{"compound": "the reaction SiH2Cl2* → SiH2Cl* + Cl* on Mo(110)", "method": "r2SCAN+rVV10//rev-vdW-DF2", "remark": "the same calculation in rev-vdW-DF2 missed its lab check; it probably has a faster way to split", "activation energy (Ea) relative to the adsorbed reactant state [eV]": 0.01, "transition-state energy relative to the gas-phase reactant [eV]": -2.86}
{"compound": "fluorine interstitial defect in amorphous In-Ga-Zn oxide of metal composition In:Ga:Zn = 2:1:3", "system": "averaged over sites, Fermi level at EC, chemical potential from ½F2", "method": "DFT (r2SCAN)", "remark": "a learned potential made the glass; not checked against measurements", "formation energy of the defect in the -1 charge state [eV]": -2.99}
{"compound": "fluorinated α-Al2O3(0001), θ(F) = 15.3 nm⁻²", "system": "reaction AlCl* + 2 F* → Al vacancy + AlF2Cl(g) at a top Al atom (originally bonded to 3 O and 3 F), 1.37 nm² supercell", "method": "HSE06-D3(BJ)//r2SCAN+rVV10", "remark": "not checked against measurements", "etch product desorption energy [eV]": 3.81}
{"compound": "a-In-Zn-O (cation ratio In:Zn = 5:1)", "system": "O atom (neighbours Zn at 2.01 Å (which has 4 O), In at 2.09 Å (6 O), In at 2.13 Å (6 O), In at 2.35 Å (6 O)), melt-quench model no. 1, without defects", "method": "LAK ΔSCF on r2SCAN geometries", "remark": "not checked against measurements; a learned potential made the glass", "O 1s core-level shift (CLS) from the mean O binding energy in the pristine film [eV]": 0.09}
{"compound": "HCl adsorbed on bare rutile GeO2(110)", "system": "coverage 0.93 per nm², reacted: split into Cl (on Ge) and H (on O), 1 Cl-H bond opened", "method": "r2SCAN+rVV10", "nonlocal correlation contribution to the adsorption energy (dispersion) [eV]": -0.21}
{"compound": "0.25 ML O(fcc)/Ir(111)-(2×2)", "system": "C atom (bonded to 3 H and N; C-N 1.46 Å; one of 2 alike) of intact adsorbed SiMe2(NMe2)2, adsorbate coverage of 0.98 per nm²", "method": "RPBE ΔSCF on r2SCAN+rVV10 geometries", "remark": "its lab check passed, but had no case like this", "C 1s binding energy (referenced to the Fermi level, calibrated to one measured line) [eV]": 285.49}
{"compound": "aqueous [Au(OH)(H2O)3]²⁺", "system": "square planar, singlet", "method": "B3LYP-D4/C-PCM with no outer waters", "Au–OH bond length [Å]": 1.938, "shortest gold–water bond length [Å]": 2.018, "longest Au–water bond distance [Å]": 2.077}
{"compound": "Si(111), with one H on each top Si atom, after adsorbing 2.6 HF per nm²", "system": "removal of one surface atom as SiF2(g), 1.15 nm² cell", "method": "rev-vdW-DF2//r2SCAN+rVV10", "remark": "not checked against measurements; a rebuilt layer, which a real surface needn't reach; an upper bound", "minimum removal energy over the sites sampled, any ligands coming from the surface [eV]": 1.85}